crystal & case & functional & length of the Sn–N bond to the leaving group [angstrom] & magnitude of the imaginary vibrational frequency [cm⁻¹] \\
\hline
second transition state in the aqueous cleavage of the Sn-N bond of Sn(OH)3-NHSn(OH)3 (a cluster model of the oxidised surface of a nitride of Sn) by F⁻ & 3 further explicit waters, etchant at 1 mol/L, a path on which the metal first binds the new group; at this point: Sn-N breaks & B3LYP-D4/C-PCM & 3.170 & 121 \\